First-principles data

At the GFN1-xTB (tight binding) level, Al₂Ga₂AsP₃ [No. 42] (+1% uniaxial strain along [010]) shows an average volume per atom of 22.1 Å3/atom.
According to GGA-PBE, WS3 [Imma] has a near-Fermi-level density of states (DOS, window half-width ≈ 0.2 eV) of 0.541 states/eV per atom.
According to vdW-DF, Li2TiMoO6 [P4/mmm] (at 5 GPa) (remark: doubtful) has a near-Fermi-level density of states (DOS, window half-width ≈ 0.2 eV) of 0.085 states/eV per atom.
At the GGA-PBEsol level, Ni₃CoGe₂Si₂ [No. 99] (-0.8% uniaxial strain along [001]) shows an average volume per atom of 11.9 Å3/atom.